Calculated properties

1. CaCdS2 in P3m1, (11-22) surface: DFT (r2SCAN) γ_surf 0.60 J m⁻²
2. Na2Ge3P3(40-1) surface in C2/m: DFT (r2SCAN) γ_surf 0.37 J m⁻²